Crystal	Symmetry	System	Method	Remark	Result
rutile (TiO2)	-	Cr_Ti, charge -1, spin 3/2, about D2h symmetry, nucleus: Ti with 6 O at 1.89 to 2.00 Å, 2.91 Å from the atom with the most spin, mean of 2 alike	HSE06	not checked against measurements	CQ(⁴⁷Ti) -18.4 MHz; asymmetry of the EFG tensor 0.88
monoclinic HfO2	P2_1/c	F_O-Ti_Hf complex, charge 0, spin 1/2, on the O site with 3 Hf at a mean 2.08 Å, about C1 symmetry, nucleus: Ti with 6 O at 2.00 to 2.32 Å and 1 F at 2.21 Å, part of the defect and with the most spin	r2SCAN on HSE06 geometries	not checked against measurements; the sign means little, as η is near 1	CQ(⁴⁷Ti) -46.0 MHz
tetragonal TiSrO3	-	Ni_Ti, charge -1, spin 1/2, about C1 symmetry, nucleus: Ti with 6 O at 1.84 to 2.04 Å, 3.88 Å from the atom with the most spin, mean of 2 alike	HSE06	not checked against measurements; some of the distortion may be the host's own	CQ(⁴⁷Ti) -17.4 MHz; asymmetry of the EFG tensor 0.24